| Compound | Case | Theory | Remark | Distance of the closest nitrogen atom from the vacancy site in the optimised geometry [angstrom] | Distance of the closest iridium atom from the vacancy site in the optimised geometry [angstrom] | Distance of the closest aluminum atom from the vacancy site in the optimised geometry [angstrom] |
|---|---|---|---|---|---|---|
| shorted metal-insulator-metal capacitor with IrAl(110) electrodes and a wurtzite AlN(0001) dielectric | 8 cation planes thick, CsCl-type IrAl strained to fit the film, abrupt single-domain model, polarized from bottom to top, with one N vacancy in the outermost layer at the bottom interface, one per 83 Å², neutral cell | r2SCAN+rVV10 | not checked against measurements; the electrode is strained by up to 5.8%; an electrode reconstructed | 2.84 | 1.49 | 1.63 |